Calculated properties

Calculations on ZrGeTe3 (Pnma) (start: HSE06) with G₀W₀@HSE06 yield a smallest direct quasiparticle gap from G0W0 on top of HSE06 of 0.38 eV and a G0W0 offset of the lowest direct gap above the band gap (HSE06 starting point) of 0.00 eV.
With r2SCAN, we obtain for perovskite GaYO3 (Pnma) a bulk modulus B of 201 GPa.
Calculations on Ca6TeS5 (C2/m) with HSE06 yield a calculated minimum vertical gap between the valence and conduction bands of 3.47 eV, a calculated band gap in the presence of spin-orbit coupling of 2.87 eV, a ρ of 2.97 g/cm3 and an energy relative to the most stable decomposition products of 40 meV per atom.
With r2SCAN, we obtain for AlYTeO6 (P312) (temperature: 300) a lattice thermal conductivity κL in the c direction at room temperature from the phonon BTE with the r2SCAN functional of 10.94 W/m·K.
Calculations on Ru3Ta2Pu (P4/mmm) with r2SCAN yield a largest atomic magnetic moment of 4.87 μB, a net magnetization of 0.00 T, an absolute value of the spin polarization at EF of 0.00 % and an energetic preference for ferromagnetism over the lowest-lying alternative ordering of -21 meV per magnetic atom.
With G₀W₀@r2SCAN, we obtain for crednerite MnCuO2 (start: r²SCAN) a G₀W₀(r²SCAN) bandgap of 1.59 eV, a smallest same-spin direct gap from G0W0 on top of r²SCAN of 1.84 eV, a CBM exchange splitting ΔEex (G₀W₀/r²SCAN) of 0.00 eV and a VBM spin splitting from G0W0 with an r2SCAN starting point of 0.00 eV.
Calculations on InZr4C2 (Cmcm) with r2SCAN yield a minimum over directions of the r2SCAN phonon-limited resistivity ρ at room temperature of 25.67 uOhm cm.
Calculations on orthorhombic ScGdO3 with r2SCAN yield a ρ of 6.65 g/cm3, an energy relative to the most stable decomposition products of -6 meV per atom and a cohesive energy of 7.10 eV per atom. In the lab, it shows a density of 6.638 g/cm³ (perovskite, from unit-cell volume).
Calculations on Al2CoO4 spinel with Boltzmann equation in r2SCAN+U yield a mean relative phonon linewidth at room temperature (r2SCAN+U) of 0.8 %.
Calculations on MgCd2Te3 (Imm2) (temperature: 300, grain: 20) with Boltzmann equation in the hybrid HSE06 yield an average lattice thermal conductivity at room temperature from the Boltzmann transport equation (HSE06) of 5.46 W/m·K, a lowest principal lattice thermal conductivity (LTC) at room temperature from an HSE06 phonon BTE calculation of 5.08 W/m·K, a HSE06 Boltzmann-transport lattice thermal conductivity anisotropy (highest/lowest direction) at room temperature of 1.15, a HSE06 mean relative line width of the phonon modes at room temperature from the Peierls-Boltzmann equation of 1.42 %, a proportion of lattice thermal conductivity due to interband phonon tunnelling at room temperature (Boltzmann transport, HSE06) of 1.13 % and a directionally averaged HSE06 κL at room temperature with 20 nm grains of 1.2 W/m·K.
Calculations on GaZn2Ag8 (C2/m) with r2SCAN yield a formation energy of 0.0 eV per atom.
With r2SCAN+rVV10, we obtain for the (013) surface of TaRu2 (Pnma) a surface energy γ of 3.1 J/m^2.
Calculations on Fe9Ta2Tm (R-3m) with r2SCAN, from the optical spectrum yield a Drude plasma frequency of 2.87 eV.
With PBEsol, we obtain for In5ZnS8 (F-43m) a ρ of 4.76 g/cm3, an energy relative to the most stable decomposition products of 29 meV per atom and a Fermi-level density of states of 0.20 per eV per atom.
Calculations on Sc3BiTe2 (Immm) with Eliashberg theory (on r2SCAN's linear response, with PBEsol's spin-orbit correction) yield an electronic heat capacity coefficient calculated with r2SCAN, after any correction for spin-orbit interaction of 13.02 mJ/(mol K²), a Tc (anisotropic Eliashberg, r2SCAN, any SOC correction included) of 0.7 K, an electron-phonon coupling strength of 0.46, an isotropic Migdal–Eliashberg critical temperature of 0.6 K, a defect-free London length λL calculated with r2SCAN, including the spin-orbit correction if any of 58 nm and an intrinsic coherence length ξ0 of 770 nm.
With r2SCAN+rVV10, we obtain for Na2KSb (Fm-3m) a max. principal κL (300 K, BTE, r2SCAN) of 1.49 W/m·K.